At the transition-state theory on HSE06-D3(BJ)//r²SCAN+rVV10 level, the reaction O-H* + Ru(acac)2(CO)2 → O-Ru(acac)(CO)2* + Hacac (Ru(acac)2(CO)2 = bis(acetylacetonato)dicarbonylruthenium) at a full inhibitor layer of (dimethylamino)trimethylsilane (bound by SiMe3(NMe2) + H* → SiC3H9* + C2H7N; 0.7 per nm²) on methylated a-SiO2 slab modeling SiOCH, bearing 2.8 Si-CH3 groups and 1.4 OH groups per nm² (1.45 nm² cell, gas at 10 Pa) (remark: not checked against measurements; one patch of a glass that a learned potential made; the slab may have a lower form; with estimated vibrations) shows an Ea,des of the gaseous product at 250 °C (Arrhenius) of 1.07 eV and a log10(k_des/s⁻¹) of the gaseous product at 250 °C of 8.6.